DFT results

Mg3LuSc2N3O3 (C2/m)
functional: HSE06
computed smallest direct gap: 1.943 eV
hole mass (harmonic mean over directions): 0.335 m_e

C10H8As3O6Nb (C2)
functional: HSE06+D3
computed smallest direct gap: 2.829 eV

Ga4Al3As3Sb4 (R3m)
functional: HSE06
computed smallest direct gap: 0.232 eV

CI4 (I-42m)
functional: LDA+SOC
computed smallest direct gap: 1.001 eV

Hf2SnS5Se (P3m1), -1.5% biaxial strain parallel to (0001)
functional: HSE06+D3
computed smallest direct gap: 2.154 eV
hole mass (harmonic mean over directions): 0.308 m_e
energy relative to the unstrained cell: 5.801 meV/atom
mean in-plane stress, positive in tension: -2.603 GPa

CrOBrCl3 (P1)
functional: HSE06
remark: doubtful: a missing or small moment may come from starting with too little spin, or none
computed smallest direct gap: 0.560 eV

C8H9N3O2S2 (P-1)
functional: DD-RSH-CAM
computed smallest direct gap: 5.105 eV

α-Zn3P2 (P42/nmc)
functional: HSE06
computed smallest direct gap: 1.159 eV
experimental value: band gap = 1.5 eV (300 K, direct)

monoclinic Y2O3 (C2/m), +4.5% biaxial strain in the (010) plane, other dimensions held
functional: GW (G0W0 from HSE06)
computed smallest direct gap: 5.888 eV
experimental value: unstrained Y2O3 (Ia-3): band gap = 5.6 eV (approximate value)

In2Ga2Se3S (Fmm2)
functional: HSE06
computed smallest direct gap: 0.364 eV

R-Nb2O5, uniaxially strained by +2.4% along [001]
functional: vdW-DF3-opt1
computed smallest direct gap: 2.960 eV
experimental value: unstrained Nb2O5 (orthorhombic, Pbam): band gap = 3.5 eV

BaBiLiSSe2 (Cmcm)
functional: r2SCAN
computed smallest direct gap: 1.904 eV

C4H5BrClN3 (P-1), +1.5% biaxial strain parallel to (001)
functional: HSE06+D3
computed smallest direct gap: 3.591 eV
hole mass (harmonic mean over directions): 2.001 m_e
energy relative to the unstrained cell: 0.012 meV/atom
mean in-plane stress, positive in tension: 0.180 GPa

Ga2Al3BAs6 (Cm), +2.4% biaxial strain parallel to (010)
functional: HSE06
computed smallest direct gap: 1.185 eV

C8H8OS2 (P-1)
functional: PBEsol+D3(BJ)
computed smallest direct gap: 2.092 eV

Pb2AuCuS2F2 (P-4m2)
functional: HSE12
computed smallest direct gap: 2.542 eV